* HCl/Si(100) at a coverage of 5.1 HCl per nm², starting from the clean p(2×2) buckled-dimer surface, removal of one surface atom as SiCl4(g), 1.18 nm² cell: HSE06//r2SCAN+rVV10 (remark: not checked against measurements; a rebuilt layer, which a real surface needn't reach; an upper bound) removal energy (at the easiest site found, with any ligands taken from the surface) 3.56 eV
* Ru_Ni in NiSi(010) (Ni/Si-terminated, site depth 1.6 Å), axes b < a < c: BEEF-vdW on rescaled rev-vdW-DF2 geometries (remark: the same calculation in rev-vdW-DF2 missed its lab check on pure metals) substitution energy (Ru taken from solid Ru, Ni returned to ferromagnetic solid Ni) 0.00 eV, segregation energy (from the like site 5.0 Å deep, negative if this site is favored) -0.03 eV
* hydroxylated α-cristobalite SiO₂(101) (single silanols, 4.9 OH/nm²), Cl atom (in Cl2HSi; bonded to Si; one of 2 alike) of the adsorbed product of the step O-H* + SiHCl3 → O-SiHCl2* + HCl, coverage 0.61 per nm²: PBEsol ΔSCF on r2SCAN+rVV10 geometries (remark: not checked against measurements; the product may have lower forms) core-level Cl 2p3/2 binding-energy shift (relative to Cl bonded to Si in gaseous SiHCl3) -0.17 eV
* the reaction CH3NH* → CH2NH* + H* on Ru(10-11): r2SCAN+rVV10//rev-vdW-DF2 (remark: not checked against measurements) reaction energy (each species adsorbed separately) -0.65 eV
* tetragonal P42/nmc HfO₂ with Mg substituting 3.12% of the cation sites and charge-compensating vacancies on 1.56% of the O sites, clamped to the polar phase's (111) plane at 0% biaxial strain, in its own lowest orientation, one quasi-random Hf31MgO63 cell: r2SCAN+rVV10 (remark: the tetragonal cell is distorted, and is tetragonal only on average) mean Bader charge of Mg 1.77 e, mean Bader charge of Hf 2.73 e, mean Bader charge of O -1.37 e
* ZnO (P63mc) at a doping level of 1.2×10²¹ cm⁻³ (2.78% substitution of Zn by In), periodic array of neutral dopants, at the undoped r2SCAN lattice, no spin-orbit coupling: TASK on r2SCAN geometries (remark: the same calculation in HSE06 missed its lab check) calculated change in the band gap (undoped host with as many electrons in jellium) -0.068 eV, rise of the absorption edge (undoped host with as many electrons in jellium) 1.225 eV, optical effective mass (undoped host with as many electrons in jellium) 0.458 m_e, unscreened plasma energy (undoped host with as many electrons in jellium) 1.88 eV
* the gas-phase reaction NHCHCHNH → NHCHCN + H2: r2SCAN+rVV10//PBE0-D3(BJ) (remark: not checked against measurements) reaction enthalpy at 298 K 80.0 kJ/mol
* gaseous InCl3(AsH3), name: (arsine)trichloroindium: B2GP-PLYP-D3(BJ)//ωB97X-D3(BJ) (remark: not checked against measurements; DFT may falsely share the charge between the ion's pieces) adiabatic ionization energy (the cation is in loosely held pieces) 9.57 eV
* S-site Sn in free-standing 2H-MoS₂ single layer: HSE06 (remark: such values missed their lab check) transition level above valence band (0/-1) 1.62 eV, transition level below conduction band (0/-1) 0.60 eV, transition level relative to the vacuum level (0/-1) -4.76 eV, transition level above valence band (-1/-2) 2.55 eV, transition level below conduction band (-1/-2) -0.32 eV, transition level relative to the vacuum level (-1/-2) -3.83 eV
* reduced-density amorphous InGaZnO₄ (ρ = 5.24 g cm⁻³), O atom (neighbours Ga at 1.83 Å (which has 4 O), Zn at 2.03 Å (4 O), In at 2.10 Å (5 O)), defect-free, quenched sample 1: HSE06 ΔSCF on r2SCAN geometries (remark: not checked against measurements; a learned potential made the glass) core-level O 1s binding-energy shift (relative to its element's mean in the defect-free film) -0.07 eV
* the aqueous cleavage of the Si-Cl bond of Si(OSiH3)(OH)2-Cl (a cluster model of SiO2 with leftover Cl) by HF2⁻, 3 further explicit waters, etchant at 1 mol/L, associative path: LC-ωPBE-D3(BJ)/SMD//B3LYP-D4 (remark: this method missed its lab check; the change with temperature is unreliable) log10 of the Eyring rate per bond in s⁻¹ (80 °C, 1 mol/L of etchant) 5.9
* decomposition Al(C₂H₅)Br₂* → Al(C₂H₅)Br* + Br* over Al-terminated γ-TiAl(110): harmonic transition-state theory on optB88-vdW//rev-vdW-DF2 (remark: the same calculation in rev-vdW-DF2 missed its lab check on barriers) log10 of the forward rate constant in s⁻¹ (200 °C) 11.5, log10 of the forward rate constant in s⁻¹ (300 °C) 11.7, log10 of the forward rate constant in s⁻¹ (400 °C) 11.8, log10 of the backward rate constant in s⁻¹ (300 °C, per site at unit coverages) 12.0, log10 of the reaction probability per collision from the gas (300 °C) 0.0